Computed values

mBEEF predicts that a Cd atom occupying an Al lattice site (Cd(Al)) in intermetallic CoAl2 in P4/mmm (site fraction 1/16) has a D(E) averaged from about 0.4 eV below to about 0.4 eV above EF of 0.410 states/eV per atom.

r2SCAN+SOC predicts that the (100) surface of Ga2Sn2Bi in P4/mbm (8.6 Å film) has a D(E) averaged from about 0.2 eV below to about 0.2 eV above EF of 0.453 states/eV per atom.

PET-OMat-S+D3(BJ) (machine-learned potential) gives AgAlTe2 (silver aluminum telluride) in P-4m2 an elastic stiffness constant C44 of 18.24 GPa, a Poisson's ratio from the Hill-averaged bulk and shear moduli of 0.370, a longitudinal wave velocity of the polycrystalline aggregate of 3.536 km s⁻¹, a shear sound speed (polycrystalline) of 1.605 km s⁻¹ and an elastic Debye temperature θD of 173.3 K.

HSE gives Al substituting for N (site 1 of 2) in IrN2 in P21/c (1 in 24) a substitution energy of 3.0 eV.

SevenNet-0 (machine-learned potential) gives a neutral La vacancy in LaLuCu2O2Se2 in P4mm (32-atom cell, from the pure elements) a formation energy E_f of 7.9 eV.

DD-r2SCANH predicts that a Cl atom occupying a Se lattice site (Cl(Se)) (site 1 of 9) in Hf3Zr2SSe9 in P3m1 (site fraction 1/36) has a calculated maximum gap around the Fermi energy of 0.720 eV and a calculated E_LUMO − E_HOMO of 0.000 eV.

r²SCAN gives CoPS in Pca21 a compression modulus of 159 GPa.

HSE gives intermetallic Mg3La3AuIn2 in P-62m a calculated electronic band gap of 0.0 eV.